crystal	space group	functional	result
Ni2Ga	P63/mmc	DFT (r2SCAN)	theoretical density 9.05 g/cm3; formation energy ΔE_cp relative to the most competing phases 32 meV per atom; crystal binding energy relative to isolated atoms 4.35 eV atom⁻¹; density of states at the Fermi energy 0.39 per eV per atom
TaCo4Ni15	P4/mmm	DFT (r2SCAN)	theoretical density 9.83 g/cm3; formation energy ΔE_cp relative to the most competing phases 39 meV per atom; crystal binding energy relative to isolated atoms 4.87 eV atom⁻¹; density of states at the Fermi energy 1.08 per eV per atom
OsMo₅Ta₆	Immm	r²SCAN+rVV10	theoretical density 14.84 g/cm3; formation energy ΔE_cp relative to the most competing phases -4 meV per atom; crystal binding energy relative to isolated atoms 7.68 eV atom⁻¹; density of states at the Fermi energy 0.50 per eV per atom
Pb₃Zr₅S	P6₃/mcm	DFT (r2SCAN)	theoretical density 9.39 g/cm3; formation energy ΔE_cp relative to the most competing phases -59 meV per atom; crystal binding energy relative to isolated atoms 5.20 eV atom⁻¹; density of states at the Fermi energy 0.43 per eV per atom
NbTi₇C₈	Fm-3m	DFT (r2SCAN)	theoretical density 5.29 g/cm3; formation energy ΔE_cp relative to the most competing phases -1 meV per atom; crystal binding energy relative to isolated atoms 7.22 eV atom⁻¹; density of states at the Fermi energy 0.17 per eV per atom
Ti₆N₅	C2/m	r²SCAN+rVV10	theoretical density 5.26 g/cm3; formation energy ΔE_cp relative to the most competing phases -30 meV per atom; crystal binding energy relative to isolated atoms 6.79 eV atom⁻¹; density of states at the Fermi energy 0.44 per eV per atom
CdIn2GeN4	Pmn21	DFT (r2SCAN)	theoretical density 6.81 g/cm3; formation energy ΔE_cp relative to the most competing phases -3 meV per atom; crystal binding energy relative to isolated atoms 3.72 eV atom⁻¹
CuAu2AsSe4	I-4	r²SCAN+rVV10	theoretical density 7.43 g/cm3; formation energy ΔE_cp relative to the most competing phases 142 meV per atom; crystal binding energy relative to isolated atoms 3.17 eV atom⁻¹; density of states at the Fermi energy 0.25 per eV per atom
chalcopyrite MgSiAs2	I-42d	r²SCAN+rVV10	theoretical density 3.62 g/cm3; formation energy ΔE_cp relative to the most competing phases -21 meV per atom; crystal binding energy relative to isolated atoms 3.60 eV atom⁻¹
ZrPt₃C₃₂S₁₆F₄₈	P-1	r²SCAN+D4	theoretical density 2.85 g/cm3; formation energy ΔE_cp relative to the most competing phases 244 meV per atom
zinc-blende GeSi	-	DFT (r2SCAN)	theoretical density 3.92 g/cm3; formation energy ΔE_cp relative to the most competing phases 13 meV per atom; crystal binding energy relative to isolated atoms 4.26 eV atom⁻¹
Pd₃NaB	P6/mmm	DFT (r2SCAN)	theoretical density 7.96 g/cm3; formation energy ΔE_cp relative to the most competing phases -87 meV per atom; crystal binding energy relative to isolated atoms 4.25 eV atom⁻¹; density of states at the Fermi energy 0.17 per eV per atom